Calculated properties

Compound & Space group & Case & Functional & Remark & Substitution energy [eV] \\
\hline
Cu$_5$Sb & C2/m, #12 & As$_{\mathrm{Sb}}$ defect, 1 in 6 & PET-OMAD-S (machine-learned potential) & - & -0.09 \\
TaNb4Cu4Si4 & I4/m & Ag substituting for Cu, 1 in 8 & r²SCAN & - & 1.08 \\
Fe$_4$MoTa & F$\bar{4}$3m, #216 & W$_{\mathrm{Mo}}$ defect, 1 in 4 & mBEEF & doubtful: it includes the strain energy of another functional's geometry & 0.09 \\
HfZrBiSb & P-3m1 & Sn substituting for Sb (next to 6 Zr), 1 in 8 & PET-OMAD-S (machine-learned potential) & - & 0.37 \\